{"formula": "CaZnLaAg", "sg": "P4mm", "xc": "WC", "remark": "doubtful", "mean carrier speed at the Fermi energy [10⁵ m/s]": 3.217}
{"formula": "tetragonal HfRu2Ti", "sg": "P4/mmm", "xc": "mBEEF", "remark": "doubtful", "mean carrier speed at the Fermi energy [10⁵ m/s]": 7.179}
{"formula": "orthorhombic Au3Zn", "sg": "Cmmm", "case": "at the lattice parameters of Au3Ag", "xc": "WC", "remark": "doubtful", "mean carrier speed at the Fermi energy [10⁵ m/s]": 10.29}
{"formula": "SrYAg2", "sg": "P4/mmm", "case": "on the lattice of SrCaAg2", "xc": "MS-B86bl", "mean carrier speed at the Fermi energy [10⁵ m/s]": 4.234}
{"formula": "CaLuGaSi", "sg": "Amm2", "case": "on the lattice of CaLaGaSi", "xc": "SCAN", "remark": "doubtful", "mean carrier speed at the Fermi energy [10⁵ m/s]": 3.055}
{"formula": "hexagonal BCaCu", "sg": "P-6m2", "xc": "LDA", "remark": "doubtful", "mean carrier speed at the Fermi energy [10⁵ m/s]": 4.575}
{"formula": "tetragonal AgPtSc2", "sg": "P4/mmm", "xc": "LDA (VWN)", "mean carrier speed at the Fermi energy [10⁵ m/s]": 4.820}
{"formula": "MgSc2In", "sg": "Pmmm", "xc": "r2SCAN", "remark": "doubtful", "mean carrier speed at the Fermi energy [10⁵ m/s]": 2.492}
{"formula": "orthorhombic CuLa2Si", "sg": "Pmmm", "xc": "MS-B86bl", "remark": "doubtful", "mean carrier speed at the Fermi energy [10⁵ m/s]": 3.445}
{"formula": "tetragonal AuHf", "sg": "P4/nmm", "xc": "PBEsol", "remark": "doubtful", "mean carrier speed at the Fermi energy [10⁵ m/s]": 4.746}
{"formula": "kotulskite (PdTe)", "sg": "P63/mmc", "case": "uniaxial [1-100] strain of +2.4%", "xc": "HSE12", "remark": "doubtful", "mean carrier speed at the Fermi energy [10⁵ m/s]": 7.214}
{"formula": "MgZrNi2", "sg": "Amm2", "xc": "vdW-DF3-opt1", "remark": "doubtful", "mean carrier speed at the Fermi energy [10⁵ m/s]": 2.976}
{"formula": "tetragonal Cu2Mo", "sg": "P4/mmm", "xc": "HSE06", "remark": "doubtful", "mean carrier speed at the Fermi energy [10⁵ m/s]": 6.551}
{"formula": "rhombohedral CuNiSr2", "sg": "R3m", "xc": "r2SCAN", "remark": "doubtful", "mean carrier speed at the Fermi energy [10⁵ m/s]": 4.022, "intraband plasma energy for polarisation parallel to the c axis [eV]": 3.783, "ρλ along the c-axis [10⁻¹⁶ Ω m²]": 20.34}
{"formula": "tetragonal AlTaZn2", "sg": "P4/mmm", "xc": "LDA", "remark": "doubtful", "mean carrier speed at the Fermi energy [10⁵ m/s]": 7.072}
{"formula": "L12 PtPd3", "sg": "Pm-3m", "xc": "SCAN", "remark": "doubtful", "mean carrier speed at the Fermi energy [10⁵ m/s]": 2.680}
{"formula": "monoclinic GaGeSi2", "sg": "Cm", "xc": "r2SCAN", "remark": "doubtful", "mean carrier speed at the Fermi energy [10⁵ m/s]": 8.978}
{"formula": "tetragonal Au2CuMo", "sg": "P4/mmm", "xc": "r2SCAN", "remark": "doubtful", "mean carrier speed at the Fermi energy [10⁵ m/s]": 4.536}
{"formula": "tetragonal AgAlAu2", "sg": "P4/mmm", "xc": "HISS", "remark": "doubtful", "mean carrier speed at the Fermi energy [10⁵ m/s]": 12.11}
{"formula": "SrMg2La", "sg": "P4/mmm", "xc": "r2SCAN", "remark": "doubtful", "mean carrier speed at the Fermi energy [10⁵ m/s]": 2.853}
{"formula": "rhombohedral SiZn", "sg": "R-3m", "case": "at the lattice parameters of ZnAl", "xc": "vdW-DF-cx", "remark": "doubtful", "mean carrier speed at the Fermi energy [10⁵ m/s]": 10.94}
{"formula": "orthorhombic GeTi", "sg": "Cmcm", "xc": "r²SCAN+SOC", "remark": "doubtful", "mean carrier speed at the Fermi energy [10⁵ m/s]": 2.773}
{"formula": "TiRhPtAl", "sg": "I-4m2", "xc": "SCAN", "mean carrier speed at the Fermi energy [10⁵ m/s]": 3.647}
{"formula": "tetragonal InMgPt2", "sg": "P4/mmm", "xc": "PBEsol", "remark": "doubtful", "mean carrier speed at the Fermi energy [10⁵ m/s]": 9.521}
{"formula": "CuPtAl2", "sg": "Cmmm", "xc": "vdW-DF-cx", "remark": "doubtful", "mean carrier speed at the Fermi energy [10⁵ m/s]": 10.48}
{"formula": "BaSbAs", "sg": "P3m1", "xc": "TASK", "remark": "doubtful", "mean carrier speed at the Fermi energy [10⁵ m/s]": 6.521}
{"formula": "L12 CrPt3", "case": "+1.5% (001) biaxial strain, out-of-plane dimension fixed", "xc": "BEEF-vdW", "remark": "doubtful", "mean carrier speed at the Fermi energy [10⁵ m/s]": 2.681}
{"formula": "cubic AuBiSn", "sg": "F-43m", "xc": "MS0", "mean carrier speed at the Fermi energy [10⁵ m/s]": 7.211}
{"formula": "AgB", "sg": "R-3m", "xc": "vdW-DF-cx", "remark": "doubtful", "mean carrier speed at the Fermi energy [10⁵ m/s]": 8.472}
{"formula": "tetragonal AgCa2Zn", "sg": "P4/mmm", "xc": "LDA", "remark": "doubtful", "mean carrier speed at the Fermi energy [10⁵ m/s]": 5.105}
{"formula": "tetragonal AgRhSr2", "sg": "P4/mmm", "xc": "HSE06", "mean carrier speed at the Fermi energy [10⁵ m/s]": 7.611, "Hill-averaged shear modulus GH [GPa]": 15.37, "Hill Young's modulus EH [GPa]": 40.64, "elastic stiffness c11 [GPa]": 54.51, "elastic stiffness c12 [GPa]": 33.14, "elastic stiffness c13 [GPa]": 27.95}
{"formula": "AlAg2", "sg": "I4/mmm", "xc": "r2SCAN", "remark": "doubtful", "mean carrier speed at the Fermi energy [10⁵ m/s]": 12.35}